Computed values

DFT (PBEsol) run on α-cristobalite SiO2(101) surface with 4.9 single silanol groups per nm², band of the Mo-O stretch of O bonded to Mo and Si (mixed with the Si-O stretch of O bonded to Mo and Si; one mode per cell) at the reacting site after the step O-MoCl4* + SiH4 → O-MoHCl3* + SiH3Cl (earlier: MoCl5 binds at O-H and loses Cl as HCl), cell area 1.6 nm² (remark: the product may have lower forms) finished: mean length of the stretching bonds = 1.787 Å